[LDA] hcp Ni: net magnetic moment = 0.65 μB/atom; vs experiment: Ni (Fm-3m): saturation moment per atom 0.604 μB (extrapolated to 0 K)